Calculated properties

## hydroxylated α-Al2O3(0001) surface with 15.3 bridging OH groups per nm², surface O atom (bonded to H and 2 Al, and to Si of the adsorbate; donating 2 H bonds to O; 0.1 Å above the adsorbate-free surface's top heavy atom) beside intact adsorbed SiF2, surface coverage 0.73 nm⁻²
PBEsol ΔSCF on r2SCAN+rVV10 geometries results
remark: its lab check passed, but had no case like this
O 1s binding energy (referenced to the vacuum level of the adsorbate-free surface, calibrated to one measured line): 536.66 eV
ΔE_B(O 1s) relative to the substrate line: 2.32 eV

## hydroxylated monoclinic ZrO2(-111) surface (4.5 bridging OH/nm²), O atom (in C4H10O3P; bonded to P; accepting an H bond from O) of reacted BuPO3H2 (split into C4H10O3P (on Zr) and H (on O)), surface coverage 0.75 nm⁻²
r2SCAN ΔSCF on r2SCAN+rVV10 geometries results
remark: its lab check passed, but had no case like this; other products may be lower
O 1s binding energy (referenced to the vacuum level of the adsorbate-free surface, calibrated to one measured line): 535.65 eV
ΔE_B(O 1s) relative to the substrate line: 0.99 eV
ΔBE_initial(O 1s) vs. substrate peak: -0.29 eV
final-state term of ΔE_B(O 1s) relative to the substrate peak: 1.28 eV

## pristine molybdenum (110) substrate, O atom (bonded to C; one of 3 alike) of intact adsorbed Mo(CO)6, surface coverage 0.89 nm⁻²
RPBE ΔSCF on r2SCAN+rVV10 geometries results
remark: its lab check passed, but had no case like this; partly dissociated, with a bond stretched by over 18%; a charge-transfer final state, so the main line may lie higher
oxygen 1s electron binding energy below the Fermi level after calibration against a single experimental peak: 532.57 eV

## α-cristobalite SiO2(101) with 2.4 OSiMe3 and 2.4 OH per nm², O atom (in a molecule with no bond to the surface; bonded to H and C; donating an H bond to O) of intact adsorbed acetylacetone (enol), coverage 0.61 per nm²
HSE06 ΔSCF on r2SCAN+rVV10 geometries results
remark: its lab check passed, but had no case like this; one of several forms of this termination; at best metastable, as a reacted form is lower
O 1s binding energy (referenced to the vacuum level of the adsorbate-free surface, calibrated to one measured line): 538.46 eV
ΔE_B(O 1s) relative to the substrate line: 1.23 eV

## Si(100)-2×1 surface saturated with H–Si–Si–OH dimers, all oriented the same way within a row, O atom (in C2H4O; bonded to C, and to Si of the surface) of reacted MeCHO (inserted into a surface Si-Si bond), surface coverage 0.85 nm⁻²
PBEsol ΔSCF on r2SCAN+rVV10 geometries results
remark: other products may be lower
O 1s binding energy (referenced to the vacuum level of the adsorbate-free surface, calibrated to one measured line): 536.18 eV

## clean monoclinic HfO2(001) slab, surface O atom (bonded to 2 Hf, and to Si of the adsorbate; 0.1 Å above the adsorbate-free surface's top heavy atom) beside reacted SiH4 (split into SiH3 (on Hf and O) and H (on Hf)), surface coverage 0.95 nm⁻²
PBEsol ΔSCF on r2SCAN+rVV10 geometries results
remark: its lab check passed, but had no case like this; the surface is metastable, as it has a lower form; other products may be lower
O 1s binding energy (referenced to the vacuum level of the adsorbate-free surface, calibrated to one measured line): 537.52 eV
ΔE_B(O 1s) relative to the substrate line: 1.33 eV

## gaseous tetramethoxozirconium (Zr(OMe)4), O atom (bonded to C and Zr; one of 4 alike), isolated molecule
RPBE ΔSCF on r2SCAN+rVV10 geometries results
remark: its lab check passed, but lacked some of these elements
O 1s BE (vs. E_vac, one-point calibration to experiment): 536.66 eV
ΔBE(O 1s) vs. gas-phase H2O (reference O bonded to 2 H): -3.24 eV

## clean RuAl(110), O atom (bonded to 2 Al and 2 Ru of the surface; one of 2 alike) of reacted O2 (split into 2 × O (on Al and Ru)), surface coverage 1.00 nm⁻²
RPBE ΔSCF on r2SCAN+rVV10 geometries results
remark: its lab check passed, but had no case like this; other products may be lower
oxygen 1s electron binding energy below the Fermi level after calibration against a single experimental peak: 529.75 eV